| Formula | Symmetry | Case | Theory | Remark | Result |
|---|---|---|---|---|---|
| ordered AlSe0.75S0.25 | Cm | - | DFT-LDA | doubtful | CBM effective mass 0.40 m_e |
| Mg3PSb | P3m1 | at a pressure of 2 GPa | GLLB-SC | - | calculated minimum direct energy gap 2.015 eV |
| hafnium zirconium vanadium sulfide HfZr2VS8 | P-4m2 | - | DFT (PBE) | - | net magnetization 0.08 Bohr magnetons per atom |
| silver bromide AgBr | - | sheet | revTPSS | - | CBM depth below vacuum 4.44 eV |